r²SCAN predicts that an H atom (neighbours Ga at 1.69 Å (which has 4 O), Ga at 1.72 Å (3 O); nearest O at 2.54 and 2.59 Å) at an O vacancy holding one H (charge 0; as H on metal; the missing O was bonded to 3 Ga; nearest metals Ga at 1.6 Å, Ga at 2.0 Å, Ga at 2.1 Å, Ga at 3.3 Å and Ga at 3.4 Å) in amorphous Ga2O3 (remark: a learned potential made the glass; this form is never the stable one in HSE06) has a l = 0 component of the spin population in the atom's PAW augmentation sphere of 0.027 electrons.

PBE0-D3(BJ) gives the gas-phase reaction BH3(NHMe2) → BH3 + HNMe2 (remark: this method missed its lab check) a bond dissociation enthalpy (BDE) at 298 K of 161.6 kJ mol⁻¹ and an entropy of reaction, ΔS_rxn (T = 298 K, P = 1 bar) of 155 J/(mol K).

HSE gives wurtzite Al0.67Sc0.33N co-doped with Si on 8.33% of cation sites and C on 8.33% of anion sites (relaxed lattice parameters and positions (zero stress), one Al28Sc16Si4C4N44 SQS, no configurational averaging) (remark: this method missed its lab check) a calculated VBM–CBM gap (counting any defect levels) of 3.10 eV.

ωB97M-V/SMD//B3LYP-D4 gives the wet-etch step in which H3PO4 in water breaks the Ga-As bond of the GaAs cluster model Ga(OH)2(H2O)-AsH2 (4 additional explicit H₂O, etchant at 1 mol L⁻¹, path starting with binding of the new group at the metal center) (remark: this method missed its lab check; the change with temperature is unreliable; the metal has fewer neighbors than in many solids, so may react far more easily than its film; the metal may hold too few waters; ωB97M-V's barriers on metals are below measured ones) a maximum Gibbs energy rise from the reactants or any minimum to a later transition state at 80 °C of 82.1 kJ mol⁻¹, a per-bond log10 TST rate (rate in s⁻¹) for 1 M etchant at T = 80 °C of 0.7, a maximum Gibbs energy rise from the reactants or any minimum to a later transition state at 160 °C of 83.1 kJ mol⁻¹ and a per-bond log10 TST rate (rate in s⁻¹) for 1 M etchant at T = 160 °C of 2.9.

harmonic transition-state theory on RPBE//rev-vdW-DF2 predicts that SiCl2N(CH3)2* → SiClN(CH3)2* + Cl* on C49 TiSi2(021) (Si-terminated, a < c < b setting) (remark: the barrier may be too low, as DFT didn't follow the whole path) has a log10 k_fwd (s⁻¹) at 200 °C of 7.7, a log10 k_fwd (s⁻¹) at 300 °C of 8.5, a log10 k_fwd (s⁻¹) at 400 °C of 9.1 and a log10 of the reverse reaction rate per site in s⁻¹ at unit coverages and 300 °C of 3.5.

HSE06 on r2SCAN geometries (VASP) predicts that Sn on Si's site at the single Shockley stacking fault (3,1) on (0001) in SiC (space group P6_3mc) (4H host, Zhdanov sequence running toward the Si-terminated surface, 0 charge state, energy zero at its bulk hexagonal site) (remark: not checked against measurements) has an E_site (cubic stacking, 0.9 Å from the fault midplane toward the anion face) of 0.043 eV, an E_seg (hexagonal stacking, 1.6 Å from the fault midplane toward the cation face) of 0.000 eV and an E_seg (hexagonal stacking, 4.1 Å from the fault midplane toward the cation face) of -0.002 eV.

r2SCAN+rVV10//rev-vdW-DF2 gives the surface reaction CH2CHCH(CH2)O(ads) + O(ads) → CH2CH(O)CHCH(ads) + OH(ads) on Ir(111) (remark: the same calculation in rev-vdW-DF2 missed its lab check) an E_a relative to separately adsorbed reactants of 1.48 eV.

r2SCAN on rescaled PBEsol geometries gives a free-standing 0.58 nm diameter [0001] nanowire of Co (space group P6_3/mmc) (10 atoms/cell, 300 K, I ∥ wire axis) (remark: not checked against measurements; a lower magnetic state may have been missed; another spin state competes) a conductance in the ballistic limit of 4.42 G₀, a ballistic Landauer conductance per cross-sectional area G/A of 1.29 ×10¹⁵ S/m², a ratio of ballistic conductance per cross-sectional area to that of the bulk of 0.944, a conductivity relative to bulk at the same constant relaxation time of 1.28 and a majority-spin fraction of the ballistic conductance of 57 %.

transition-state theory on r2SCAN+rVV10 gives the reaction TiI4 → TiI3* + I* (opening one of the surface's Si-Si bonds) on Si(100)-(2×1), with one H on each dimer atom (1.18 nm² cell, gas at 10 Pa) (remark: this method missed its lab check on sticking probabilities; with estimated vibrations) a log10 of the pre-exponential factor for the reaction from the adsorbed state in s⁻¹ at 250 °C of 12.2 and a log10 of the first-order rate constant for reaction of the adsorbed species, in s⁻¹, at 250 °C of -1.8.

HSE predicts that Au on Mg's site in MgO (space group Fm-3m) (in its lowest form at each charge) (remark: the supercell may bias an open shell's anisotropy; not checked against measurements) has a change in defect formation energy at -1.5% volumetric strain under hydrostatic deformation, charge state 0 of 162 meV, a change in defect formation energy at +1.5% volumetric strain under hydrostatic deformation, charge state 0 of -155 meV, a formation energy relative to the unstrained crystal at -2% biaxial strain in the (001) plane, most stable orientation, defect charge 0 of 86 meV, a formation energy relative to the unstrained crystal at +2% biaxial strain in the (001) plane, most stable orientation, defect charge 0 of -392 meV, a strain-induced shift in formation energy for the lowest-energy defect orientation, uniaxial stress along [110], -1% strain, q = 0 of 16 meV and a strain-induced shift in formation energy for the lowest-energy defect orientation, uniaxial stress along [110], +1% strain, q = 0 of -97 meV.

GGA-PBEsol predicts that antipolar Pbca-ZrO2 with 3.12% of the host cations replaced by barium and 1.56% of the oxygen sites left vacant to compensate (ε_xx = ε_yy = -1% referred to the polar phase's (111) plane, this phase's own lowest-energy orientation, one SQS realization, Zr31BaO63) (remark: not checked against measurements) has an energy relative to the polar orthorhombic Pca2_1 film of -16.8 meV per formula unit.

optB88-vdW//rev-vdW-DF2 predicts that CHNH adsorbed on the Ru (10-15) facet (remark: the same calculation in rev-vdW-DF2 missed its lab check) has a ΔE_f (vs. CH4(g), NH3(g), H2(g)) of 0.39 eV.